DFT results

According to r2SCAN meta-GGA, interfacial diffusion of W at the Mo(110)/TaN(0001) coincidence interface with Ta-terminated WC-type TaN (domain-matched at 15:14 surface unit cells, 0.4° twist, TaN carrying strains of 1.4% and -0.7%) (remark: this method missed its lab check; an idealized interface) has a ΔE_sub of W relative to the most stable W state there of 0.00 eV and an energy of the W_Mo–V_Mo pair relative to the most stable W state there of 2.89 eV.